When Si_As in ordered Cs1.5Na1.5As (R-3m, #166) (1 of 8 replaced) is calculated with r²SCAN, the total magnetic moment per cell is 1 μB.

When Rh_Sr in NaCl-type SrO (1 of 27 replaced) is calculated with r²SCAN (remark: doubtful: a missing or small moment may come from starting with too little spin, or none), the total magnetic moment per cell is 1 μB and the highest spin moment of any atom is 0.941 μB.

We ran r²SCAN on Pd_Ta in orthorhombic LaTaO4 (25% Pd substitution) and found that its total magnetic moment per cell is 1 μB.

We ran r²SCAN on Re_Ti in rutile TiO2 (P4_2/mnm, #136) (1 of 16 replaced) and found that its total magnetic moment per cell is 3 μB.